First-principles data

[the study of a defect (r2SCAN, against HSE06's band edges)] Y3IrO6 [R-3], interstitial H: defect formation enthalpy at mid-gap EF under the growth conditions most favourable to the defect = 2.08 eV
[the study of a defect (r2SCAN, against HSE06's band edges)] wurtzite silicon carbide, silver interstitial (Agᵢ): defect formation enthalpy at mid-gap EF under the growth conditions most favourable to the defect = 9.88 eV, interstitial formation energy at mid-gap (elemental reference) = 9.88 eV
[the study of a defect (r2SCAN+rVV10, against HSE06's band edges)] monoclinic MoO₂(NO₃)₂ (molybdenyl nitrate) [P2₁/c], carbon on the nitrogen site (CN): defect formation enthalpy at mid-gap EF under the growth conditions most favourable to the defect = 1.66 eV
[the study of a defect (r2SCAN, against HSE06's band edges)] orthorhombic AsLaTe [Pnma], fluorine interstitial (Fᵢ): defect formation enthalpy at mid-gap EF under the growth conditions most favourable to the defect = 1.96 eV, interstitial formation energy at mid-gap (elemental reference) = -2.73 eV
[the study of a defect (r2SCAN+rVV10, against HSE06's band edges)] α-tetraarsenic tetrasulfide, silicon on the arsenic site (SiAs): defect formation enthalpy at mid-gap EF under the growth conditions most favourable to the defect = 1.95 eV
[the study of a defect (r2SCAN+rVV10, against HSE06's band edges)] rhombohedral Ga₇Te₁₀ [R32], phosphorus on the tellurium site (PTe): defect formation enthalpy at mid-gap EF under the growth conditions most favourable to the defect = 0.46 eV
[the study of a defect (r2SCAN, against HSE06's band edges, with one trapped carrier's self-interaction removed)] orthorhombic Lu₂O₅Ti [Cmcm], sodium interstitial (Naᵢ): defect formation enthalpy at mid-gap EF under the growth conditions most favourable to the defect = -1.26 eV, interstitial formation energy at mid-gap (elemental reference) = -2.00 eV
[the study of a defect (r2SCAN, against HSE06's band edges)] alpha-PbO2-type tin dioxide, rhodium on the tin site (RhSn): defect formation enthalpy at mid-gap EF under the growth conditions most favourable to the defect = 0.79 eV
[the study of a defect (r2SCAN, against HSE06's band edges)] triclinic AgGaS₅Zn₃ [P1], cobalt on the gallium site (CoGa): defect formation enthalpy at mid-gap EF under the growth conditions most favourable to the defect = 0.35 eV
[the study of a defect (r2SCAN, against HSE06's band edges)] B4C (boron carbide) [Cm], Mn dopant on a C site: defect formation enthalpy at mid-gap EF under the growth conditions most favourable to the defect = 3.66 eV
[the study of a defect (r2SCAN, against HSE06's band edges)] ZnHfN2 [P3m1], interstitial F: defect formation enthalpy at mid-gap EF under the growth conditions most favourable to the defect = 2.19 eV, interstitial formation energy at mid-gap (elemental reference) = -2.15 eV
[the study of a defect (r2SCAN+rVV10, against HSE06's band edges)] NiAs-type magnesium telluride [P6₃/mmc], bismuth on the magnesium site (BiMg): defect formation enthalpy at mid-gap EF under the growth conditions most favourable to the defect = 0.44 eV